DFT results

When the band of the torsion of CH3 bonded to C (mixed with the Hf-N stretch of N bonded to two C and Hf; one mode per cell) at the reacting site after the step (O)2Hf(NEtMe)2* + H2O → (O)2Hf(NEtMe)(OH)* + HNEtMe (earlier: Hf(NEtMe)4 binds at O-H and loses NEtMe as HNEtMe, then the grafted group loses NEtMe as HNEtMe to another O-H) on a-SiO$_{2}$ (4.1 OH/nm²) (1.5 nm² supercell) is calculated with DFT (PBEsol) (remark: such values missed their lab check in r2SCAN+rVV10; one small patch, and a learned potential made the glass; the product may have lower forms), the harmonic wavenumber is 286 cm-1.